[ωB97M-V//ωB97X-D3(BJ)] the gas-phase dissociative ionization e⁻ + GeMe3(OAc) → GeMe3 + OAc⁺ (rearranged) + 2 e⁻ (remark: not checked against measurements): 0 K thermochemical threshold energy = 12.12 eV
[ωB97M-V//ωB97X-D3(BJ)] gas-phase dissociative electron attachment e⁻ + SiH3(NMe2) → SiH3 + NMe2⁻ (remark: not checked against measurements): 0 K thermochemical threshold energy = 3.37 eV
[B2GP-PLYP-D3(BJ)//ωB97X-D3(BJ)] gas-phase dissociative electron attachment e⁻ + Hf(NMe2)(OH)3 → Hf(NMe2)(OH)2⁻ + OH (remark: not checked against measurements): 0 K thermochemical threshold energy = 5.27 eV
[ωB97M-V//ωB97X-D3(BJ)] the gas-phase ion-pair formation e⁻ + Zr(SiMe3)Cl3 → ZrCl3⁻ + SiMe3⁺ + e⁻ (remark: not checked against measurements; a ground state's spin is unsure): 0 K thermochemical threshold energy = 7.06 eV
[ωB97M-V//ωB97X-D3(BJ)] gas-phase dissociative electron attachment e⁻ + c-C4F8 → c-C4F7 + F⁻, parent molecule: octafluorocyclobutane (remark: not checked against measurements): 0 K thermochemical threshold energy = 1.53 eV
[CCSD(T)//ωB97X-D3(BJ)] reaction BH(AsH3)(g) + e⁻ → BH(g) + AsH3⁺(g) + 2e⁻ (remark: not checked against measurements; a ground state's spin is unsure; a species has a lower, rearranged form; the neutral has a lower form): 0 K thermochemical threshold energy = 9.87 eV
[ωB97M-V//ωB97X-D3(BJ)] the gas-phase ion-pair formation e⁻ + MeCN → CH2CN⁺ + H⁻ + e⁻, parent molecule: acetonitrile (remark: not checked against measurements): 0 K thermochemical threshold energy = 13.52 eV
[r²SCAN-D4//ωB97X-D3(BJ)] gas-phase dissociative ionization e⁻ + SiBr(NMe2)3 → Si(NMe2)3⁺ + Br + 2 e⁻ (remark: not checked against measurements): 0 K thermochemical threshold energy = 9.27 eV
[B2GP-PLYP-D3(BJ)//ωB97X-D3(BJ)] gas-phase dissociative ionization e⁻ + Rh(MeCp)(cod) → Rh(cod)⁺ + MeCp + 2 e⁻, cod: 1,5-cyclooctadiene (remark: not checked against measurements): 0 K thermochemical threshold energy = 10.25 eV
[PBE0-D3(BJ)//ωB97X-D3(BJ)] dissociative ionization of gaseous InCl3(OH2) to InCl3⁺ + H2O + 2e⁻ by electron impact (remark: not checked against measurements): 0 K thermochemical threshold energy = 11.59 eV
[CCSD(T)//ωB97X-D3(BJ)] gas-phase dissociative ionization e⁻ + HfMeCl → HfCl⁺ + CH3 + 2 e⁻ (remark: not checked against measurements; spin-contaminated): 0 K thermochemical threshold energy = 10.06 eV
[CCSD(T)//ωB97X-D3(BJ)] the gas-phase ion-pair formation e⁻ + SiMe2Cl → SiMe2⁺ + Cl⁻ + e⁻ (remark: not checked against measurements): 0 K thermochemical threshold energy = 8.05 eV
[B2GP-PLYP-D3(BJ)//ωB97X-D3(BJ)] gas-phase dissociative electron attachment e⁻ + SiH2(NMe2)2 → SiH(NMe2)2⁻ + H (remark: not checked against measurements): 0 K thermochemical threshold energy = 2.91 eV
[ωB97M-V//ωB97X-D3(BJ)] gas-phase ion-pair formation e⁻ + InMeF(dmp) → InMeF⁻ + dmp⁺ (rearranged) + e⁻, dmp: 3-dimethylaminopropyl (remark: not checked against measurements): 0 K thermochemical threshold energy = 6.41 eV
[PBE0-D3(BJ)//ωB97X-D3(BJ)] reaction RhBr(CO)3(g) + e⁻ → RhBr(CO)2(g) + CO⁺(g) + 2e⁻ (remark: not checked against measurements): 0 K thermochemical threshold energy = 15.42 eV
[ωB97M-V//ωB97X-D3(BJ)] gas-phase dissociative ionization e⁻ + BCl2(NMe2) → BCl2 + NMe2⁺ + 2 e⁻ (remark: not checked against measurements; a ground state's spin is unsure; the ion is taken intact, though it has a lower isomer): 0 K thermochemical threshold energy = 14.24 eV
[ωB97M-V//ωB97X-D3(BJ)] electron-impact fragmentation of Ge(SH)2 gas into the positive ion Ge(SH)⁺ and the negative ion SH⁻ (remark: not checked against measurements): 0 K thermochemical threshold energy = 8.24 eV
[ωB97M-V//ωB97X-D3(BJ)] the gas-phase dissociative electron attachment e⁻ + nBuOH → CH3CH2CH2CHOH⁻ + H, parent molecule: 1-butanol (remark: not checked against measurements): 0 K thermochemical threshold energy = 4.10 eV
[ωB97M-V//ωB97X-D3(BJ)] gas-phase dissociative electron attachment e⁻ + AlMe2I → AlMeI⁻ + CH3 (remark: not checked against measurements): 0 K thermochemical threshold energy = 1.71 eV
[ωB97M-V//ωB97X-D3(BJ)] gas-phase dissociative electron attachment e⁻ + AlMe(NMe2)2 → Al(NMe2)2⁻ + CH3 (remark: not checked against measurements): 0 K thermochemical threshold energy = 2.46 eV
[PBE0-D3(BJ)//ωB97X-D3(BJ)] P⁺ production in the gas phase through e⁻ + PCl → P⁺ + Cl + 2e⁻ (remark: not checked against measurements): 0 K thermochemical threshold energy = 13.99 eV
[CCSD(T)//ωB97X-D3(BJ)] gas-phase dissociative ionization e⁻ + MeOCH2CH2OMe → CH3OCHCH2OCH3 + H⁺ + 2 e⁻, parent molecule: 1,2-dimethoxyethane: 0 K thermochemical threshold energy = 17.62 eV
[B2GP-PLYP-D3(BJ)//ωB97X-D3(BJ)] gas-phase dissociative electron attachment e⁻ + SiCl3(NEtMe) → SiCl3 + NEtMe⁻ (remark: not checked against measurements): 0 K thermochemical threshold energy = 3.58 eV
[CCSD(T)//ωB97X-D3(BJ)] gas-phase dissociative electron attachment e⁻ + ZnH(iPr) → ZnH + iPr⁻ (remark: not checked against measurements): 0 K thermochemical threshold energy = 3.08 eV
[CCSD(T)//ωB97X-D3(BJ)] the gas-phase dissociative ionization e⁻ + Mo(OH)2 → Mo(OH) + OH⁺ + 2 e⁻ (remark: not checked against measurements): 0 K thermochemical threshold energy = 17.26 eV
[CCSD(T)//ωB97X-D3(BJ)] Sn⁺ production in the gas phase through e⁻ + SnF → Sn⁺ + F + 2e⁻ (remark: not checked against measurements): 0 K thermochemical threshold energy = 12.03 eV
[r²SCAN-D4//ωB97X-D3(BJ)] gas-phase DEA reaction e⁻ + AsF → As⁻ + F (remark: not checked against measurements): 0 K thermochemical threshold energy = 3.44 eV
[ωB97M-V//ωB97X-D3(BJ)] gas-phase dissociative ionization e⁻ + AcOnBu → CH3CH2CH2CH2O + CH3CO⁺ + 2 e⁻, parent molecule: butyl acetate: 0 K thermochemical threshold energy = 11.10 eV
[ωB97M-V//ωB97X-D3(BJ)] the gas-phase dissociative ionization e⁻ + BMeCl2 → BCl2 + CH3⁺ + 2 e⁻ (remark: not checked against measurements): 0 K thermochemical threshold energy = 14.35 eV
[B2GP-PLYP-D3(BJ)//ωB97X-D3(BJ)] the gas-phase dissociative ionization e⁻ + SbF4 → SbF3 + F⁺ + 2 e⁻ (remark: not checked against measurements): 0 K thermochemical threshold energy = 18.98 eV
[PBE0-D3(BJ)//ωB97X-D3(BJ)] gas-phase dissociative electron attachment e⁻ + As(vinyl)2 → As(vinyl) + C2H3⁻ (remark: not checked against measurements): 0 K thermochemical threshold energy = 2.55 eV
[CCSD(T)//ωB97X-D3(BJ)] gas-phase dissociative ionization e⁻ + Te(OH)(OiPr) → Te(OiPr)⁺ + OH + 2 e⁻ (remark: not checked against measurements): 0 K thermochemical threshold energy = 10.96 eV